Na2LiAg2F5 (Imm2), at 3 GPa | HSE06@PBE | computed energy band gap 2.66 eV
Hf3Zr2O10 (I4/mmm), biaxially strained by +3% in the (001) plane | r²SCAN | volume per atom 11.3 Å³ per atom
Ni2MnGa (Fm-3m), -0.75% uniaxial strain along [111] | GGA-PBEsol | total magnetic moment per atom 1.01 μB/atom; vs measured: unstrained Ni2MnGa (Fm-3m): saturation moment per atom = 1.04 μB
GeSi2N4 (Pm), (100)-plane biaxial strain: -3%, cell clamped out of plane | GGA-PBEsol | electron effective mass m* 0.45 m₀
TiTaRuCo5 (Pmm2) | GGA-PBEsol | density of states N(E) averaged over approximately E_F ± 0.2 eV 1.157 states/eV per atom
MgZnO2 (P3m1), P3m1 order with 17% unlike pairs | GGA-PBEsol | density 4.269 g/cm³ | nearest-neighbor distance averaged over all atoms 1.971 Å | lattice parameter a 3.261 Å | unit-cell edge length c 15.42 Å
AlB3N3As (P3m1), under an applied pressure of 2 GPa | r²SCAN+D3(BJ) | volume change -3.701 %
GeSi5C6 (P3m1) | HSE06@PBE | computed minimum direct energy gap 4.154 eV